Simulation summary

When the reaction HfCl4 → HfCl3* + Cl* at a full inhibitor layer of 1-hexyne (bound by BuCCH → C6H9* + ½ H2; 5.4 per nm²) on clean W(110) surface (1.48 nm² cell) is calculated with optB88-vdW//r²SCAN+rVV10 (remark: not checked against measurements; other bonds change too; the inhibitors move aside, over an unknown barrier), the reaction energy with the products still adsorbed, referenced to the separated reactants is 1.43 eV. We ran rev-vdW-DF2//r²SCAN+rVV10 on the reaction [C2H3O2]* + HfI4 → I* + [C2H3O2]HfI3* at a full inhibitor layer of acetic acid (bound by AcOH → C2H3O2* + ½ H2; 7.6 per nm²), less one molecule per cell, on bare Ru(0001) (1.57 nm² cell) (remark: not checked against measurements) and found that its reaction energy with the products still adsorbed, referenced to the separated reactants is -1.68 eV. We ran r²SCAN on r²SCAN+rVV10 geometries on the reaction C=C + H2O → C(OH)-CH of one molecule with one C=C bond in amorphous hydrogenated carbon (a-C:H) containing 36 at.% hydrogen (C96H54 model) (at one 1.37 Å bond picked for a low product, with the attacked C bonded to 1 H and 2 C, and the double bond's other C to 3 C at angles of 108° and 127° to the bond) (remark: the same calculation in r2SCAN+rVV10 missed its lab check on reaction energies; the glass is a bond-switching model) and found that its overall reaction energy from the free gas molecule and guest-free glass to the product (negative if downhill) is -0.70 eV. When the surface reaction Al(CH3)3Br* → Al(CH3)3* + Br* on the Al-terminated γ-TiAl(110) surface is calculated with rev-vdW-DF2 (remark: this method puts whole depositions too far uphill), the reaction energy for separately adsorbed reactants and products is -0.28 eV. We ran rev-vdW-DF2 on CHNH2(ads) → CHNH(ads) + H(ads) on NiSi(010) (Ni/Si termination, b < a < c) (remark: not checked against measurements) and found that its reaction energy for separately adsorbed reactants and products is -0.16 eV. We ran optB88-vdW//rev-vdW-DF2 on the O-transfer step from adsorbed MoO2 to the Mo(111) surface, MoO2* → MoO* + O* (remark: this method puts whole depositions too far uphill) and found that its reaction energy for separately adsorbed reactants and products is 0.49 eV. When the reaction O-H* + HfCl4 → O-HfCl3* + HCl at a full inhibitor layer of butanethiol (bound by BuSH + OH* → C4H9S* + H2O; 3.0 per nm²), less one molecule per cell, on m-ZrO2(-111) hydroxylated with 4.5 bridging OH nm⁻² (1.33 nm² cell) is calculated with optB88-vdW//r²SCAN+rVV10 (remark: not checked against measurements), the energy of the separated products relative to the separated reactants is -1.19 eV. When dissociation of adsorbed CH3NCH2 into CH3NCH* and H* on Al-terminated Al3Ti(110) is calculated with rev-vdW-DF2 (remark: not checked against measurements), the reaction energy for separately adsorbed reactants and products is 0.15 eV. We ran r²SCAN+rVV10//rev-vdW-DF2 on the reaction HCO* → CO* + H* on Si-terminated tetragonal WSi2(112) (remark: not checked against measurements) and found that its reaction energy for separately adsorbed reactants and products is 0.20 eV. We ran optB88-vdW//rev-vdW-DF2 on dissociation of adsorbed SiHCl3 into SiHCl2* and Cl* on Si-terminated NiSi2(111) (remark: not checked against measurements) and found that its reaction energy for separately adsorbed reactants and products is -0.90 eV. When C6* (ring) → C6* (chain) on Ir(111) (chain-C6: a chain of bare carbon atoms, ring-C6: a ring of bare carbon atoms) is calculated with r²SCAN+rVV10//rev-vdW-DF2 (remark: not checked against measurements), the reaction energy for separately adsorbed reactants and products is 0.26 eV. We ran ωB97M-V//r²SCAN+rVV10 on the reaction Hacac → acac* + H* (by O-H scission, opening one of the surface's Si-O bonds; Hacac = acetylacetone (enol)) on model SiOCH: methylated a-SiO2, 2.8 Si-CH3 nm⁻², 1.4 OH nm⁻² (1.45 nm² cell) (remark: not checked against measurements; one patch of a glass that a learned potential made; the slab may have a lower form) and found that its reaction energy with the products still adsorbed, referenced to the separated reactants is -1.08 eV. We ran rev-vdW-DF2//r²SCAN+rVV10 on the reaction H* + H* → H2(g) (recombinative desorption) at the two atoms of one dimer (Si-H and Si-H) on otherwise clean Si(001)-2×1, with one As atom just under the site (2.36 nm² cell) (remark: not checked against measurements) and found that its ΔE to the non-interacting products (reaction energy) is 1.82 eV, its reaction energy with products still adsorbed is 1.75 eV and its product desorption energy is 0.07 eV. We ran RPBE//r²SCAN+rVV10 on the etch step (*Si)2SiF2 + F2(g) → (*Si)SiF3 + *SiF (F2 breaking the Si-Si back bond; once the site has reacted with 1 HF) on Si(111) covered by 1 ML H (one per top Si atom) (1.15 nm² cell) (remark: not checked against measurements; a ligand bridges two atoms, which the equation doesn't show; other bonds change too) and found that its reaction energy referenced to the separated reactants is -5.00 eV. We ran RPBE//rev-vdW-DF2 on the reaction Ir(acac)(CO)2* → Ir(acac)(CO)* + CO* on Al/Ir-terminated IrAl(110) (acac: acetylacetonate) (remark: this method puts whole depositions too far uphill) and found that its reaction energy for separately adsorbed reactants and products is -0.02 eV. When the reaction Al(iPr-amd)Cl* → Al(iPr-amd)* + Cl* on Al/Ni-terminated NiAl(110) (iPr-amd: N,N'-diisopropylacetamidinate) is calculated with r²SCAN+rVV10//rev-vdW-DF2 (remark: this method puts whole depositions too far uphill), the reaction energy for separately adsorbed reactants and products is 0.28 eV.